Compound	Symmetry	Case	Theory	Cell volume per atom [Å³/atom]
Tl$_2$Au$_3$CsSb$_2$	R$\bar{3}$m	no spin	r2SCAN+rVV10	29
CrLaLi$_3$N$_3$	P$\bar{3}$1m	-	r2SCAN	11
PbPtBa$_2$	Cmcm	-	PBE	36
CaF$_2$·3H$_2$O	P1	-	r2SCAN+D3	9